First-principles data

Q: What does RPBE//rev-vdW-DF2 give for the reaction Ru(C2H5)Cp(CO)2* → RuCp(CO)2* + C2H5* on Ru(0001) precovered with 10.1 H per nm² (supercell area of 1.59 nm²) (remark: the search may have missed a lower arrangement of the layer)?
A: The activation energy from the adsorbed reactant is 0.67 eV, the E$_{TS}$ − E(gas-phase reactant) is 0.70 eV and the transition-state destabilisation relative to the clean surface, both energies referenced to the gas (positive = less stable) is 0.39 eV.

Task: estimate the PBEsol + Kubo-Greenwood result for chlorine atoms randomly occupying copper lattice sites in copper (Cu) (Fm$\bar{3}$m, No. 225) (c = 2.9/100 per lattice site, no phonons, direction-averaged) (remark: not checked against measurements).
Answer: residual electrical resistivity 20.5 μΩ·cm and concentration-normalised residual resistivity of the defects 7.1 μΩ cm per % of sites

Q: What does PBEsol on r2SCAN+rVV10 geometries give for a free-standing (001) film of 2 cation layers cut from polar orthorhombic (Pca21) Hf0.5Zr0.5O2 (polar axis c, Hf and Zr in alternate planes, with 2 H2O taken up on each face per 26 Å² cell) (remark: not checked against measurements; it may have no barrier to the lower form; sensitive to the arrangement of H; only metastable)?
A: The difference in vacuum energy level, positively poled face minus negatively poled face is -0.26 eV.

Q: What does HSE06 on r2SCAN geometries give for an H atom (neighbours In at 1.81 Å (which has 5 O), In at 2.07 Å (5 O); nearest O at 2.52 and 2.62 Å) at interstitial H (charge -1; as H on metal; nearest metals In at 1.8 Å, In at 2.1 Å, In at 3.1 Å, In at 3.5 Å and In at 3.7 Å) in amorphous indium-gallium oxide (3:1 In:Ga) (remark: such values missed their lab check, which had only other elements; a learned potential made the glass; usually not the lowest form at this charge)?
A: The ²H QCC (C_Q) is 0.054 MHz and the EFG asymmetry parameter η is 0.21.

Task: estimate the PBEsol result for polar orthorhombic (Pca21) Hf0.5Zr0.5O2 with Al on 6.25% of the cation sites and compensating vacancies on 1.56% of the O sites ((001) film at -1% biaxial strain, one quasi-random Hf15Zr15Al2O63 cell, uniform polarization reversal with the polar and spacer layers swapping roles) (remark: not checked against measurements).
Answer: switching barrier E$_{b}$ 38.8 meV per formula unit, energy of the polarization-reversed state with respect to the starting state, for a fixed dopant arrangement 26.0 meV per formula unit and P$_{s}$ along c (ΔP/2) 46.2 μC/cm²

Q: What does r2SCAN on HSE06 geometries give for Al on Si's site next to N on Si's site in diamond cubic Si (Fd-3m) (charge -1, spin 1/2, about Cs symmetry, nucleus: Si with 3 Si at 2.33 Å, with the most spin)?
A: The spin-up minus spin-down electron count in the atom's Voronoi cell is 0.521 electrons.

Q: What does rev-vdW-DF2//r2SCAN+rVV10 give for bis(ethylbenzene)molybdenum adsorbed on a full inhibitor layer of acetic acid (bound by AcOH + OH* → C2H3O2* + H2O; 3.4 per nm²) on amorphous SiO$_{2}$ film surface with an areal OH density of 4.1/nm² (surface cell area 1.45 nm²) (remark: not checked against measurements; one patch of a glass that a learned potential made; the slab has a lower form)?
A: The non-dissociative adsorption energy (negative if bound) is -0.56 eV.

Task: estimate the PBE0-D3(BJ)/SMD//B3LYP-D4 result for OH⁻-mediated Hf–O bond cleavage in the HfF$_{3}$-OSi(OH)$_{3}$ cluster model of hafnium silicate in aqueous solution (explicit solvation by 3 extra waters, 1 molar etchant, hydrolytic mechanism) (remark: this method missed its lab check; includes the metal's uptake of water; the metal may hold too few waters; forms with a further bridge, which can be much lower, were left out).
Answer: free energy of the pre-reaction complex with respect to the isolated reactants at 25 °C -125.1 kJ/mol and Gibbs free energy of the product complex relative to the separated reactants at 25 °C -108.8 kJ/mol

Task: estimate the ωB97M-V//ωB97X-D3(BJ) result for the gas-phase dissociation iPr-fmd⁻ → CH3CHNCHNCH(CH3)2 + CH3⁻ (parent molecule: the neutral radical of the N,N'-diisopropylformamidinato ligand) (remark: not checked against measurements).
Answer: dissociation energy D_0 3.02 eV

Q: What does ωB97M-V//ωB97X-D3(BJ) give for rearranged SeI$_{4}$⁺ → SeI$_{3}$⁺ + I (gas phase) (remark: not checked against measurements)?
A: The dissociation energy D_0 is 0.52 eV.

Q: What does LAK on r2SCAN geometries give for an H atom (of a hydroxyl; nearest O at 0.983 and 1.71 Å; its O has Zn at 1.97 Å (which has 4 O), Zn at 2.15 Å (5 O), Ga at 2.18 Å (6 O)) at interstitial H (charge -1; as a hydroxyl; nearest metals Zn at 2.5 Å, Ga at 2.6 Å, Ga at 2.6 Å, Zn at 2.7 Å and In at 3.0 Å) in amorphous InGaZnO4 (remark: such values missed their lab check, which had only other elements; a learned potential made the glass; it may ionize in a larger cell; metals trap two of the electrons, and in HSE06 such forms are almost never as stable as charge +1; includes a lasting rearrangement of the glass)?
A: The ²H QCC (C_Q) is 0.229 MHz and the EFG asymmetry parameter η is 0.02.

Q: What does HSE06-D3//r2SCAN+rVV10 give for bare m-HfO$_{2}$($\bar{1}$11) with adsorbed F$_{2}$ (coverage 0.76 per nm², reacted: split into 2 × F (on Hf), 1 F-F bond opened) (remark: not checked against measurements)?
A: The reactive adsorption energy from the gas (negative if exothermic) is -3.64 eV.

Q: What does r2SCAN-D4//ωB97X-D3(BJ) give for the gas-phase dissociative ionization e⁻ + B(OH)3 → B(OH)2⁺ + OH + 2 e⁻ (remark: not checked against measurements)?
A: The thermodynamic threshold (T = 0 K) is 12.94 eV.

Q: What does B2GP-PLYP-D3(BJ)//ωB97X-D3(BJ) give for gaseous GaMeBr2 (name: dibromo(methyl)gallium)?
A: The vertical ionisation energy (VIE) is 10.38 eV.

Task: estimate the r2SCAN+rVV10//rev-vdW-DF2 result for the reaction Mo(NH2)(Cp)* → Mo(NH2)* + (Cp)* on Mo/N-terminated β-Mo2N(001) (remark: this method puts whole depositions too far uphill).
Answer: reaction energy for separately adsorbed reactants and products 0.85 eV

Task: estimate the r2SCAN result for the coherent twin boundary through the cations on (111) in ZrC (Fm-3m) (remark: rough).
Answer: expansion normal to the fault plane 0.01 angstrom

Q: What does RPBE-D3//r2SCAN+rVV10 give for HCl adsorbed on germanium (100)-(2×1) with one OH and one H on every dimer, the OH groups lined up on the same side of the row (undissociated, 0.78 molecules/nm²) (remark: not checked against measurements; at best metastable, as a reacted form is lower in r2SCAN+rVV10)?
A: The adsorption energy (negative if bound) is -0.32 eV.

Task: estimate the rev-vdW-DF2 result for the elementary step CH$_{3}$CH(CH$_{3}$)N* + O* → CH$_{3}$C(CH$_{3}$)N* + OH* on Ni(111).
Answer: stretched C-H bond length in the TS geometry (bond breaking) 1.42 angstrom, transition-state H–O distance for the bond being formed 1.23 angstrom, TS imaginary mode frequency with a frozen slab (absolute value) 1586 cm^-1, Q$_{ads}$^TS (Bader, net) -1.16 e and zero-point energy contribution to the forward activation barrier -0.18 eV

Q: What does HSE06 give for interstitial-type H defect near the interface of a monoclinic HfO$_{2}$(001) layer on non-crystalline SiO$_{2}$ (1.5 Å from interface 1 in a-SiO$_{2}$, bonded to 1 O for q = +1 and to 1 Si for q = -1) (remark: one site in one model; this method missed its lab check)?
A: The CTL (+1/-1) relative to the m-HfO$_{2}$ VBM is 4.10 eV, the depth of the (+1/-1) transition level below the m-HfO$_{2}$ conduction-band edge is 1.58 eV, the (+1/-1) charge transition level above the a-SiO$_{2}$ VBM is 4.64 eV and the E$_{C}$ − E$_{t}$ (+1/-1, a-SiO$_{2}$) is 2.83 eV.

Q: What does HISS give for Ga on In's site in bixbyite In2O3 (Ia-3) (on the In site with 6 O neighbours at a mean 2.18 Å, net spin 1 μB at charge +1 and 0 μB at charge 0) (remark: such barriers missed their lab check, and real ones can be far lower)?
A: The E$_{b}$,n (classical, CC diagram, q = +1 before capture) is 0.31 eV.

Task: estimate the G0W0 from r2SCAN + r2SCAN relaxation energies result for Ca on Si's site in beta-Si3N4 (P63/m) (remark: the host's gap may be too narrow; not converged with the cell's size; not checked against measurements).
Answer: charge-state transition level (-1/-2) referenced to the VBM 2.20 eV

Task: estimate the r2SCAN-D4//ωB97X-D3(BJ) result for the gas-phase ion-pair formation e⁻ + MoOCl(OH) → MoO(OH)⁺ + Cl⁻ + e⁻ (remark: not checked against measurements).
Answer: thermodynamic threshold (T = 0 K) 8.86 eV

Task: estimate the r2SCAN-D4//ωB97X-D3(BJ) result for the reactant complex of the gas-phase reaction Si(CH3)3(NHSi(CH3)3) + Si(O)(OSiH3)2 → Si(CH3)3(NHSi(OSiH3)2(OSi(CH3)3)) (singlet; second reactant: a molecular model of a silanone, which is an Si=O; surface modeled: silica) (remark: not checked against measurements).
Answer: enthalpy minus the summed enthalpies of the isolated reactants, all at 298 K -147.8 kJ/mol

Q: What does HSE06 give for interstitial O in amorphous In-Ga-Zn oxide (In:Ga:Zn = 1:1:2) (at a site where it rests at charge 0 as a peroxide ion, with O bonded to Zn at 2.01 Å, In at 2.17 Å, and O bonded to Zn at 1.97 Å, In at 2.29 Å) (remark: a learned potential made the glass; not checked against measurements, and a related check on crystals missed; a single hole may be bound too weakly; one site in one model; includes a lasting rearrangement of the glass)?
A: The effective electron correlation energy (U) is -0.64 eV.